Simulation summary

compound, space group, case, functional, remark, result
Te-substituted rutile TiO2 (2 Te_Ti per 8-f.u. cell), -, "one quasirandom arrangement, vanishing stress tensor, sp. gr. Cm, ideal rutile crystal axes labeled so that a ≤ b", PBEsol, not checked against measurements, lattice parameter a 4.684 Å; lattice parameter b 4.684 Å; c-axis length 3.075 Å; unit-cell volume per formula unit (V/Z) 33.73 Å3; maximum deviation of the cell angles from 90° 0.1 deg
reaction Hf(N(CH3)2)(Cp)* → Hf(Cp)* + N(CH3)2* on Si-terminated HfSi(210) (axes b < c < a), -, -, rev-vdW-DF2, this method missed its lab check, activation energy from the adsorbed reactant 1.66 eV
Si, Fd-3m, "cleavage on the (211) plane, a cut that shares one atomic plane's atoms between the two sides, reconstructed in a cell of 3.85 × 18.84 Å", r2SCAN+rVV10 on r2SCAN geometries, "not checked against measurements; may depend on the slab's thickness; the slab may have begun to change phase, so it may depend on the thickness", "relaxed W_sep (two-surface total, lowest-energy r2SCAN geometry found) 3.35 J/m^2"
4-layer stack of BN in Ab Bc Ca Ab stacking, -, "stacking written from the bottom layer up, anion sites capitalized", optB86b-vdW, not checked against measurements, mean electrostatic potential at the atomic positions in layer 2 referenced to that in layer 1 (bottom layer counted first) 163.0 mV; mean electrostatic potential at the atomic positions in layer 3 referenced to that in layer 2 (bottom layer counted first) 146.1 mV; mean electrostatic potential at the atomic positions in layer 4 referenced to that in layer 3 (bottom layer counted first) 117.9 mV
gaseous triethylborane (BEt3), -, "B atom (bonded to 3 C), isolated molecule", PBEsol ΔSCF on r2SCAN+rVV10 geometries, -, "B 1s core ionization energy (vacuum-level reference, calibrated using one measured peak) 195.54 eV; ΔEB(B 1s) relative to B bound to 3 Cl in BCl3(g) -4.44 eV"
zinc indium gallium oxide ZnInGaO4, #160, Al(In) center, DD-RSH-CAM, this charge state isn't settled, "nearest-neighbour distance dNN of Al (neighbour: O), charge +2 1.82 Å; off-center distance of the Al dopant, charge state +2 0.29 Å; nearest-neighbour distance dNN of Al (neighbour: O), charge 0 1.98 Å; off-center distance of the Al dopant, charge state 0 0.01 Å"
gas-phase reaction Si(vinyl)(OMe)3 → Si(OMe)3 + vinyl, -, -, a collision-limit estimate on CCSD(T)//PBE0-D3(BJ), not checked against measurements, "maximum possible log10 k∞ at 200 °C, k∞ in s⁻¹ -28.9; maximum possible log10 k∞ at 300 °C, k∞ in s⁻¹ -20.5; maximum possible log10 k∞ at 400 °C, k∞ in s⁻¹ -14.6"
gaseous RuO2I⁺, -, "triplet, cation of: iododioxoruthenium", ωB97X-D3(BJ), a ground state's spin is unsure, ZPE 0.180 eV
gas-phase reaction LaI3 + H2O → LaI2(OH) + HI, -, -, PBE0-D3(BJ), not checked against measurements; the saddle lies below the separated products; the reactants first form a complex; the barrier from the reactants' complex may be much higher, "one-step barrier height in enthalpy at 298 K with respect to the free reactants -4.6 kJ mol⁻¹; activation entropy at 298 K and 1 bar for a single step, relative to separated reactants -125 J/(mol K)"
"Mo (110), bare", -, "reaction MoCl5 → MoCl4* + Cl* at a full inhibitor layer of tris(dimethylamino)(methyl)silane (bound by SiMe(NMe2)3 → SiC5H15N2* + C2H6N*; 1.3 per nm²), A = 1.54 nm², P = 10 Pa", transition-state theory on optB88-vdW//r2SCAN+rVV10, "not checked against measurements; an upper limit; the inhibitors move aside, over an unknown barrier; with estimated vibrations", log10 of the fraction of impinging molecules that react at 400 °C -2.0
bare (0001)-oriented ruthenium surface, -, "C atom (bonded to 2 H, O and C; one of 4 alike) of intact adsorbed Si(OEt)4, 0.99 nm⁻² coverage", RPBE ΔSCF on r2SCAN+rVV10 geometries, not checked against measurements; the hole is probably overscreened in this small cell, "core-level C 1s binding-energy shift (relative to C bonded to 2 H, O and C in gaseous Si(OEt)4, after adding the adsorbate-free surface's work function) -0.29 eV"
the gas-phase oxidative addition Pt(CH3)2 + N2H4 → Pt(CH3)2(NH2)2, -, -, transition-state theory with Eckart tunneling on r2SCAN-D4//ωB97X-D3(BJ), the same calculation in ωB97M-V missed its lab check on rates; spin-contaminated; may be far slower at low pressure, decadic logarithm of the reaction rate constant in cm³ per molecule per second at 100 °C in the high-pressure limit -16.6; decadic logarithm of the reaction rate constant in cm³ per molecule per second at 200 °C in the high-pressure limit -16.1; decadic logarithm of the reaction rate constant in cm³ per molecule per second at 300 °C in the high-pressure limit -15.7; decadic logarithm of the reaction rate constant in cm³ per molecule per second at 400 °C in the high-pressure limit -15.4
amorphous In-Ga-Zn oxide (In:Ga:Zn = 3:1:2), -, "O atom (neighbours In at 2.08 Å (which has 6 O), In at 2.14 Å (5 O), In at 2.15 Å (5 O), In at 2.63 Å (5 O); 2.65 Å from the defect) at an O vacancy (charge 0; the missing O was bonded to 3 In; nearest metals In at 1.8 Å, In at 1.8 Å, In at 2.1 Å, Ga at 3.6 Å and Zn at 3.7 Å), 1 eV broadening, energy scale calibrated to ZnO's measured peak", LAK with a full core hole on r2SCAN geometries, such values missed their lab check; a learned potential made the glass, "E_onset (O K-edge, σ = 0.25 Mb) 531.06 eV; E_centroid (O K-edge XAS, 528–548 eV) 538.18 eV; O K-edge XANES peak energy (peak 1 of 2) 533.0 eV; O K-edge XAS peak position (peak 2 of 2) 535.8 eV"
amorphous In-Ga-Zn oxide (In:Ga:Zn = 2:2:1), -, "O atom (bonded to 2 In and 1 Ga; 3.27 Å from the defect) at interstitial H (charge +1; as a hydroxyl; nearest metals In at 2.4 Å, In at 2.6 Å, Ga at 2.7 Å, In at 3.1 Å and In at 3.3 Å)", HSE06 on r2SCAN geometries, such values missed their lab check; a learned potential made the glass; includes a lasting rearrangement of the glass, ¹⁷O quadrupolar coupling constant C_Q 5.01 MHz
monoclinic HfO2, P21/c, "interstitial Rh, net spin 0 μB at charge +3 and 1 μB at charge +2", HSE06, "a lower electronic state was found; the host also self-traps holes; such barriers missed their lab check, and real ones can be far lower", "Eb,p (classical, CC diagram, q = +2 before capture) 0.03 eV; activation barrier for capture of a hole at charge +2, Marcus model 0.04 eV"
a-InGaZnO (In:Ga:Zn = 4:1:1), -, "In atom (bonded to 6 O; to 5 O without the defect; 3.69 Å from the defect) at interstitial H (charge +1; as a hydroxyl; nearest metals In at 2.6 Å, In at 2.6 Å, In at 2.7 Å, In at 3.2 Å and In at 3.5 Å)", r2SCAN, "such values missed their lab check, which had only other elements; a learned potential made the glass; the structure isn't a minimum in HSE06", ¹¹⁵In quadrupole coupling C_Q (eQV_zz/h) -238 MHz; η (EFG) 0.36
the aqueous cleavage of the Si-N bond of Si(NH2)3-N(SiH3)2 (a cluster model of silicon nitride) by water (helped by NH4⁺), -, "3 further explicit waters, etchant at 1 mol/L, associative path", PBE0-D3(BJ)/SMD//B3LYP-D4, this method missed its lab check, "Gibbs free energy of the reactant complex relative to the separated reactants at 25 °C 6.0 kJ mol⁻¹; first transition-state free energy with respect to infinitely separated reactants (silicon–oxygen bond formation and hydrogen transfer, 25 °C) 40.6 kJ mol⁻¹; Gibbs energy change from the separated reactants to the first intermediate (adduct) at 25 °C -7.0 kJ mol⁻¹; Gibbs energy ΔG of transition state 2 (transfer of hydrogen) relative to the infinitely separated reactants at 25 °C -5.2 kJ mol⁻¹; ΔG(separated reactants → adduct Int2) at 25 °C -32.8 kJ mol⁻¹; ΔG‡ for Si-O bond formation via TS3 measured from the separated reactants at 25 °C 21.1 kJ mol⁻¹"
4H-SiC, -, "Fe(i) center, 4H host, 1×10²⁰ defects per cm³ in charge state -2, scattering by free electrons and holes omitted", r2SCAN + T-matrix and Boltzmann transport, this method missed its lab check on dopants that give free carriers; the defect's scattering is probably a little low, ⟨τph-def⁻¹⟩ at 2 THz (IFC perturbation only) 0.10 ns⁻¹; ⟨τph-def⁻¹⟩ at 3 THz (IFC perturbation only) 0.51 ns⁻¹; ⟨τph-def⁻¹⟩ at 4 THz (IFC perturbation only) 1.6 ns⁻¹; ⟨τph-def⁻¹⟩ at 6 THz (IFC perturbation only) 7.6 ns⁻¹; ⟨τph-def⁻¹⟩ at 8 THz (IFC perturbation only) 52 ns⁻¹; ⟨τph-def⁻¹⟩ at 12 THz (IFC perturbation only) 77 ns⁻¹
dissociative ionization of gaseous Ir(CO)(PF3) by electron impact to give Ir(PF3) + CO⁺ + 2 e⁻, -, -, r2SCAN-D4//ωB97X-D3(BJ), not checked against measurements, reaction threshold energy from thermochemistry at 0 K 16.09 eV
clean (110) surface of RuAl, -, "surface Al atom (bonded to 6 Ru and 4 Al, and to I and Ti of the adsorbate; 0.1 Å below the adsorbate-free surface's top heavy atom; one of 2 alike) beside reacted TiI4 (split into I3Ti (on Al and Ru) and I (on Al and Ru)), 1.00 nm⁻² coverage", RPBE ΔSCF on r2SCAN+rVV10 geometries, "its lab check passed, but had no case like this; other products may be lower", XPS chemical shift of Al 2p3/2 from the substrate component 0.37 eV
vitreous CaMgSi2O6, -, "reaction Si-O + H2O → Si-OH + H-O of one molecule with one Si-O bond, activated complex for one scissile bond (1.7 Å, chosen for a low TS), attacked Si center bound to 5 O, leaving-group O to 2 Si at 126° to the scissile bond", r2SCAN+rVV10, a learned potential made the glass; other bonds change too, imaginary-mode wavenumber with the rest of the host held rigid 162 1/cm; Si···O separation of the attacked centre and the leaving atom 1.95 Å; interatomic distance from the attacked Si center to the O of the reacting molecule 2.20 Å; internuclear distance r from the transferred H to the O of the attacking molecule 1.23 Å; d(O_leaving–H_transferred) 1.14 Å
amorphous In-Ga-Zn oxide (In:Ga:Zn = 2:1:1), -, "In atom (bonded to 6 O at 2.13 to 2.34 Å), defect-free, quenched sample 3", HSE06 on r2SCAN geometries, "such values missed their lab check, which had only other elements; a learned potential made the glass", ¹¹⁵In quadrupole coupling C_Q (eQV_zz/h) 209 MHz
bare W(110), -, "reaction MoCl5 → MoCl4* + Cl* at a full inhibitor layer of butanethiol (bound by BuSH → C4H9* + S* + ½ H2; 2.7 per nm²), less one molecule per cell,, 1.48 nm² cell", r2SCAN+rVV10, not checked against measurements, reaction energy from the separated reactants to the adsorbed products -5.67 eV
GaN in the P63mc structure containing 6.1×10²⁰ tin impurities per cubic centimeter on 1.39% of the gallium lattice positions, -, "periodic dopants in charge state q = 0, undoped lattice parameters from r2SCAN, w/o SOC", LAK on r2SCAN geometries, the same calculation in HSE06 missed its lab check, "theoretical carrier-induced bandgap shift at matched electron density (undoped host, uniform neutralising background) -0.010 eV; increase in the optical gap ΔEg,opt (undoped host, equal electron density in jellium) 1.041 eV; electron optical mass in the jellium-doped pure host at equal carrier density 0.373 mₑ; unscreened Drude plasma energy with the dopants replaced by jellium at the same free-electron density 1.50 eV"
Zn at the Σ5 (310)[001] symmetric tilt grain boundary in fcc Rh, -, "substituting for Rh 0.6 Å from the boundary plane, one solute atom per 0.91 nm²", r2SCAN, this method missed its lab check, E_seg relative to a substitutional site in bulk Rh (negative if bound) -0.12 eV
gaseous Mo(EtCp)(CO)2(NO), -, name: dicarbonyl(ethylcyclopentadienyl)(nitrosyl)molybdenum, r2SCAN-D4//ωB97X-D3(BJ), not checked against measurements, electron affinity at the fixed neutral geometry 0.31 eV; EA (adiabatic) 0.94 eV; negative-ion vertical detachment energy 1.53 eV
gas-phase ion-pair formation e⁻ + Ta(NtBu)Cl → TaCl⁻ + NtBu⁺ (rearranged) + e⁻, -, -, PBE0-D3(BJ)//ωB97X-D3(BJ), "not checked against measurements; includes a large, rough spin-orbit shift", reaction threshold energy from thermochemistry at 0 K 10.67 eV
amorphous SiO2 with 4.1 OH per nm², -, "reaction O-H* + HfCl4 → O-HfCl3* + HCl at a full inhibitor layer of butyltrihydroxysilane (bound by Si(nBu)(OH)3 + H* → SiC4H11O2* + H2O; 2.8 per nm²), 1.45 nm² cell, gas at 10 Pa", transition-state theory on rev-vdW-DF2//r2SCAN+rVV10, not checked against measurements; one patch of a glass that a learned potential made; the slab has a lower form; with estimated vibrations, "log10(r_net / s⁻¹) per site at 150 °C, competing reactions neglected -2.2; log10(r_net / s⁻¹) per site at 250 °C, competing reactions neglected 0.2; log10(r_net / s⁻¹) per site at 350 °C, competing reactions neglected 0.1"
Pbca-Hf0.5Zr0.5O2 (antipolar orthorhombic polymorph), -, "film constrained in plane to the (001) net of the polar phase, biaxially strained by -2%, own lowest-energy orientation, alloy modeled by one Hf16Zr16O64 SQS", r2SCAN+rVV10, not checked against measurements, pseudocubic short-axis length 4.939 Å; middle pseudocubic lattice parameter 5.145 Å; pseudocubic long-axis length 5.244 Å
amorphous Al2O3 with 7.2 OH per nm², -, "reaction [C6H6N]* + Mo(PhEt)2 → [C6H6N]Mo(PhEt)* + PhEt (Mo(PhEt)2 = bis(ethylbenzene)molybdenum) at a full inhibitor layer of aniline (bound by aniline + OH* → C6H6N* + H2O; 4.5 per nm²), less one molecule per cell,, 1.11 nm² cell, gas at 10 Pa", transition-state theory on r2SCAN+rVV10, "not checked against measurements; from a constrained structure, not a true saddle; one patch of a glass that a learned potential made; the constraint may raise the top; the slab has a lower form; with estimated vibrations", "log10(r_net / s⁻¹) per site at 150 °C, competing reactions neglected -38.9; log10(r_net / s⁻¹) per site at 250 °C, competing reactions neglected -31.9; log10(r_net / s⁻¹) per site at 350 °C, competing reactions neglected -27.2"
hydrogen interstitial defect in amorphous In-Ga-Zn oxide of metal composition In:Ga:Zn = 1:3:2, -, "EF at CBM, ½H2 as reference state, 168-atom structure no. 8", HISS, "a learned potential made the glass; the activation energy is too high, to judge by measurements", "combined formation (lowest) and long-range migration energy, E_f + Eb, in the +1 charge state 1.06 eV"
Si3Ge (P-4m2) doped with tellurium to 7.5×10²⁰ cm⁻³ (2.08% of the silicon sites), -, "ordered alloy, periodic array of neutral dopants, site beside 2 Si and 2 Ge, at the undoped r2SCAN lattice, site symmetry mm2, no spin-orbit coupling", TASK on r2SCAN geometries, "the same calculation in HSE06 missed its lab check; another form is close in energy, and other methods may prefer it; the sampled k-points may miss some valleys", electron optical mass in the jellium-doped pure host at equal carrier density 0.451 mₑ; unscreened Drude plasma energy with the dopants replaced by jellium at the same free-electron density 2.15 eV